Compound	Space group	Case	Functional	Remark	Result
MoAl2	Fm-3m	-	DFT-PBEsol	-	volume 18.2 Å^3/atom
WTaAg$_{2}$	Imm2	at a pressure of 3 GPa	SevenNet-0 (machine-learned potential)	doubtful: it relaxed to a cell whose proportions differ from the given one's by over 8%	volume 16.8 Å^3/atom
Bi2Se	I41/amd	-	DFT-PBEsol	-	a 8.172 Å; length of lattice vector c 5.623 Å; mass density 8.789 g/cc; nearest-neighbor distance averaged over all atoms 2.936 Å; shortest Bi–neighbor distance in the first coordination shell 2.936 Å; d$_{max}$ from Bi to its first coordination shell 3.213 Å
HfZrO$_{4}$	P2$_{1}$/m	-	DFT-PBEsol	doubtful	hole effective mass (harmonic mean over directions) 1.627 m_e
Mo3Ag	P2/m	+3% uniaxial strain along [100], other dimensions held	DFT (LDA)	-	calculated energy gap 0.00 eV
VOSe	Cmmm	-	DFT-PBEsol	-	total magnetic moment per atom 0.33 μB/atom
Ba$_{3}$TaTi$_{2}$O$_{9}$	P4/mmm	-4.5% uniaxial deformation along [100], cell otherwise fixed	revPBE	-	calculated energy gap 0.00 eV
ZrSnSe$_{4}$	-	nanosheet, in-plane strain: +0.8%, biaxial	DFT-r2SCAN	-	WF 6.10 eV
MgNiZn	Imma	under uniaxial strain of -2.25% in the [100] direction	DFT-PBE	-	average DOS within approximately ±0.2 eV of the Fermi level 0.430 states/eV per atom
CoNi$_{2}$Fe$_{2}$	R3m	-	DFT-PBEsol	-	mass density 8.934 g/cc; nearest-neighbor distance averaged over all atoms 2.465 Å; a 2.466 Å; length of lattice vector c 30.48 Å; average distance from the Fe site to its 12 nearest neighbors 2.476 Å
CdSn$_{3}$O$_{4}$	P4mm	-	optB88-vdW	-	volume 18.9 Å^3/atom
Cr2Rh3Sb	P-3m1	-	DFT-PBE	-	total magnetic moment per atom 1.30 μB/atom
Ni$_{5}$B	I4/mmm	-	PET-OMat-S (machine-learned potential)	-	volume 10.4 Å^3/atom
TiAgAl	P3m1	constrained to the TiCuAl lattice	DFT-PBE	-	arithmetic mean of the Voigt and Reuss shear moduli 55.22 GPa; isotropic Young's modulus in the Voigt–Reuss–Hill (VRH) scheme 149.3 GPa; stiffness matrix element C11 248.6 GPa; stiffness matrix element C12 125.0 GPa; stiffness matrix element C13 113.4 GPa; stiffness matrix element C33 314.1 GPa
Hf$_{2}$ZrSe$_{6}$	P$\bar{3}$m1	biaxial ε$_{∥}$ = +2.4%, (0001) plane	PBE+D3(BJ)	-	E$_{strain}$ 11.12 meV/atom; ⟨σ$_{∥}$⟩ (tension positive) 3.012 GPa
InGaBi2	R3m	-	DFT-PBEsol	-	average DOS within approximately ±0.2 eV of the Fermi level 0.119 states/eV per atom